Computed values

GaAlAsSb (R3m), +3% shear strain between [11-20] and [0001] | r2SCAN | energy relative to the unstrained cell: 2.455 meV/atom | shear stress: 1.008 GPa